Simulation summary

At the SevenNet-0+D3(BJ) (machine-learned potential) level, neutral V_F (6-fold site) in rhombohedral LaF2I (space group R-3m, rhombohedral) (32-atom simulation cell, with respect to the elemental phases) shows an energy of formation of 5.60 eV.
According to SevenNet-l3i5 (machine-learned potential), CaCuBi (space group P4/nmm) has a polycrystalline shear modulus in the Voigt-Reuss-Hill approximation of 5.84 GPa, an isotropic Young's modulus in the Voigt–Reuss–Hill (VRH) scheme of 16.53 GPa, a stiffness matrix element C11 of 49.42 GPa, a stiffness matrix element C12 of 22.47 GPa, a stiffness matrix element C13 of 22.31 GPa and a stiffness matrix element C33 of 57.67 GPa.
According to SevenNet-l3i5+D3(BJ) (machine-learned potential), rhombohedral Ag3AuIn4O8 (space group R-3m, rhombohedral) has a compression modulus of 120 GPa.
According to MACE-MPA-0 (machine-learned potential), LaRhNiGa2 (space group P4/nmm) has a compression modulus of 86 GPa.
According to HISS, the (101) surface of ScTi2Ru3 (space group P4/mmm) (11.7 Å film) (remark: doubtful: it includes the strain energy of another functional's geometry) has a surface formation energy of 2.91 J m⁻².
According to HISS+SOC, neutral Se_Pb (site 2 of 2) in orthorhombic MgPb2Sn2Se5 (space group Imm2, orthorhombic) (cell size N_atoms = 30) has a theoretical largest gap near E_F of 0.667 eV and a theoretical gap between the highest occupied and lowest unoccupied levels of 0.667 eV.
At the GGA-PBEsol level, rhombohedral Hf2PSe (space group R3m, rhombohedral) shows a V/N of 18.3 Å³ per atom.
According to HSE06, Pb7SeTe6 (space group P-1) has a theoretical largest gap near E_F of 1.113 eV and a theoretical gap between the highest occupied and lowest unoccupied levels of 1.113 eV.
According to HSE06, Hg5S2Te3 (space group F222) has a theoretical gap between the highest occupied and lowest unoccupied levels of 0.045 eV.
According to r²SCAN+SOC, the (110) surface plane of tetragonal TiTa2Ru4Al (space group P4/mmm, tetragonal) (t_film = 8.7 Å) has a density of states within about 0.2 eV of the Fermi energy of 0.507 states/eV per atom.
According to GGA-PBEsol, the (100) surface plane of monoclinic FePt2Ni8 (space group C2/m, monoclinic) (t_film = 18.5 Å) has a density of states within about 0.2 eV of the Fermi energy of 1.168 states/eV per atom, a spin polarization near E_F of -62.96 % and a maximum atom-resolved spin moment of 2.858 Bohr magnetons.
According to PET-MAD-S 1.6 (machine-learned potential), a neutral Y vacancy (4-fold site) in Y5Rh2Pt (space group Fmmm) (32-atom cell, from the pure elements) (remark: doubtful: it relaxed to a cell whose proportions differ from the given one's by over 8%) has an energy of formation of 1.25 eV.
According to HSE06, tetragonal BaCaZn (space group I4mm, tetragonal) has a theoretical E_g of 0.00 eV.
According to vdW-DF-cx, Au_Pd (site 2 of 2) in tetragonal TiPd3 (space group I4/mmm, tetragonal) (site fraction 1/24) has a density of states within about 0.4 eV of the Fermi energy of 0.618 states/eV per atom.
According to LAK, the (100) surface plane of tetragonal KNa2VSe4 (space group I-42m, tetragonal) (t_film = 11.2 Å) has an EA of 4.47 eV.
According to HSE06, monoclinic Ti2GeWC4 (space group Cm, monoclinic) has a density of states within about 0.4 eV of the Fermi energy of 0.251 states/eV per atom.
At the LDA level, La_Ba (site 1 of 2) in 6H-barium ruthenate (space group P63/mmc, hexagonal) (site fraction 1/6) shows a density of states within about 0.4 eV of the Fermi energy of 0.643 states/eV per atom.
At the GGA-PBEsol level, Sc substituting for Ta in HfTaVSi6 (space group P2) (1 in 4) shows a substitutional energy of 0.54 eV.
At the HSE06+D3 level, a freestanding sheet of triclinic ScSe2 (space group P-1, triclinic) (2L) shows a theoretical E_g of 2.35 eV.
At the r²SCAN level, a neutral Ba interstitial in BaB6 (space group Pm-3m) (56-atom cell) shows a largest displacement magnitude among host-lattice atoms of 0.597 Å.
According to HISS, monoclinic lead zirconate (PbZrO3) (space group P21/c, monoclinic) has a theoretical largest gap near E_F of 4.401 eV and a theoretical gap between the highest occupied and lowest unoccupied levels of 4.401 eV.
At the WC level, a neutral O vacancy (site 3 of 3) in Ba2LaTi2O7 (space group I4/mmm) (24-atom cell) shows a density of states within about 0.4 eV of the Fermi energy of 0.384 states/eV per atom.
According to GGA-PBEsol, Cd_Mg (next to 12 Mg) in cubic Mg7Au (space group Fm-3m, cubic) (site fraction 1/56) has a substitutional energy of -0.55 eV.
At the GGA-PBEsol level, Ni_Al (12-fold site) in monoclinic NpAl4 (space group C2/c, monoclinic) (site fraction 1/24) (remark: not the ground state) shows a substitutional energy of 0.72 eV.